Calculated properties

## VB (010)/TbTe (100) junction
r2SCAN+rVV10 results
work per unit area to separate the interface into two free surfaces: 2.77 J m⁻²
shortest interatomic distance across the interface: 2.66 Å
contact potential V_c: 0.37 eV

## SrAg₅ (0001)/Ho (0001) junction
r2SCAN+rVV10 results
work per unit area to separate the interface into two free surfaces: 2.36 J m⁻²
shortest interatomic distance across the interface: 2.86 Å
contact potential V_c: 0.91 eV

## Ag₂ZnSnS₄ (001)/K₂O (111) junction
r2SCAN+rVV10 results
work per unit area to separate the interface into two free surfaces: 0.82 J m⁻²
shortest interatomic distance across the interface: 2.01 Å
interface dipole (ID): 2.24 eV

## P21/c SrBiO3(010) on Fm-3m GeTe(110)
r2SCAN+rVV10 results
work per unit area to separate the interface into two free surfaces: 1.47 J m⁻²
shortest interatomic distance across the interface: 1.75 Å
interface dipole (ID): -0.18 eV

## V₃Ge (100)/Ag₂GeS₃ (100) junction
r2SCAN+rVV10 results
remark: this method failed a lab check: work of separation
work per unit area to separate the interface into two free surfaces: 3.00 J m⁻²

## bcc W (110)/B₁₃C₂ (011̄2) junction
r2SCAN+rVV10 results
work per unit area to separate the interface into two free surfaces: 5.43 J m⁻²
shortest interatomic distance across the interface: 2.13 Å
contact potential V_c: -0.42 eV

## R-3m YOF(0001) on C2/c Ta2O5(110)
r2SCAN+rVV10 results
work per unit area to separate the interface into two free surfaces: 0.82 J m⁻²
shortest interatomic distance across the interface: 2.10 Å
interface dipole (ID): -0.40 eV

## fcc Co (111)/SrSn (010) junction
r2SCAN+rVV10 results
work per unit area to separate the interface into two free surfaces: 1.67 J m⁻²
shortest interatomic distance across the interface: 2.71 Å
contact potential V_c: 2.93 eV

## NdS (100)/Y₂SiO₅ (101̄) junction
r2SCAN+rVV10 results
remark: this method failed a lab check: work of separation
work per unit area to separate the interface into two free surfaces: 0.89 J m⁻²

## YF₃ (010)/PbF₄ (001) junction
r2SCAN+rVV10 results
work per unit area to separate the interface into two free surfaces: 0.33 J m⁻²
shortest interatomic distance across the interface: 2.44 Å
interface dipole (ID): 0.03 eV

## BaAg₂ (011)/Pt₂B (0001) junction
r2SCAN+rVV10 results
work per unit area to separate the interface into two free surfaces: 2.37 J m⁻²
shortest interatomic distance across the interface: 2.75 Å
contact potential V_c: -3.06 eV

## CuZn (110)/RhSi (001) (FeSi type) interface
r2SCAN+rVV10 results
reversible work per unit area to separate the interface into two free surfaces: 2.62 J m⁻²
work of adhesion (limited to the metal's work of cohesion): 2.62 J m⁻²
contact angle θ: 52 deg
metal–substrate distance: 1.97 Å

## double-layer NiC₂N₂S₂
r2SCAN+rVV10 results
energy per unit area required to separate the layers: 0.228 J m⁻²
interlayer shear stiffness: 12.9 GPa/nm
interlayer distance between facing atomic planes: 2.766 Å

## LaCuO₂ (011̄2)/Sr₂TiO₄ (001) junction
r2SCAN+rVV10 results
work per unit area to separate the interface into two free surfaces: 1.10 J m⁻²
shortest interatomic distance across the interface: 2.43 Å
interface dipole (ID): 1.25 eV

## R-3m RbLaO2(0001) on I4/mmm CaO2(001)
r2SCAN+rVV10 results
work per unit area to separate the interface into two free surfaces: 0.21 J m⁻²
shortest interatomic distance across the interface: 3.04 Å
interface dipole (ID): -0.34 eV

## double-layer NaNbCl₆
r2SCAN+rVV10 results
energy per unit area required to separate the layers: 0.227 J m⁻²
interlayer shear stiffness: 15.2 GPa/nm
interlayer distance between facing atomic planes: 0.113 Å